First-principles data

r²SCAN predicts that tetragonal B2 Cr1 Ti2 (P4/mbm) has an E_form of -0.66 eV atom⁻¹.
r²SCAN predicts that monoclinic ordered Sn0.2Ge0.4Si0.4 (Cm) ((001) plane strained biaxially by +1.5%) has a maximum first-shell bond length around germanium of 2.650 Å and a (001) out-of-plane strain of -0.900 %.
GGA-PBEsol predicts that orthorhombic Co1 O5 Sr1 Y2 (Immm) ((001) plane strained biaxially by +2.4%) (remark: doubtful: the k-mesh, or the interpolation on it, may be too coarse) has a highest spin magnetic moment among all atomic sites of 1.736 μ_B.
PBE+U predicts that AgCoSnO4 (Imma) has an a of 5.930 Å, a b of 6.580 Å and a unit cell dimension c of 8.779 Å.
r²SCAN gives tetragonal Al2 Ba1 Hf1 O6 (I-42m) (remark: doubtful: it includes the strain energy of another functional's geometry) an E_form of -3.20 eV atom⁻¹.
RPBE predicts that Nb5VN3 (Cm) (+0.75% biaxial strain in the (001) plane) has a density of states N(E) averaged over approximately E_F ± 0.2 eV of 0.462 states/eV per atom.
rev-vdW-DF2 predicts that trigonal Mo1 Nb1 S1 Se3 (P3m1) has a density of states N(E) averaged over approximately E_F ± 0.4 eV of 0.419 states/eV per atom.
MS2 gives AlBN2 (P-6m2) (at 1.5 GPa) an electron band mass of 0.67 m_e.
GGA-PBEsol predicts that cubic Ca3 S4 V1 (Pm-3m) has a longitudinal wave velocity of the polycrystalline aggregate of 6.513 km s⁻¹, a polycrystalline transverse sound velocity of 3.890 km s⁻¹ and a Debye temperature from elastic wave velocities of 468.9 K.
PBE+D4 gives SrIn2Ag (P4/mmm) (remark: doubtful: it includes the strain energy of another functional's geometry) an E_form of -0.21 eV atom⁻¹.
PET-OMat-S (machine-learned potential) gives full-Heusler MnRu2Si (+3% equibiaxial strain in (001), other strain components zero) a strain energy of 33.90 meV atom⁻¹ and an average in-plane stress (tensile positive) of 13.31 GPa.
r2SCANh gives SnGe4SSe4 (C2/m) (+1.5% biaxial strain in the (001) plane) a calculated electronic band gap of 0.00 eV.